DFT results

SrPt2Si (P6222), (11-20) surface, 4.1 Å film by r2SCAN+SOC (remark: doubtful: it includes the strain energy of another functional's geometry) -> surface energy per unit area 1.26 J/m2
(0001) Ta3Te4 surface (P6_3/m, hexagonal), 3.6 Å thin film by MACE-MPA-0 (machine-learned potential) -> surface energy per unit area 0.39 J/m2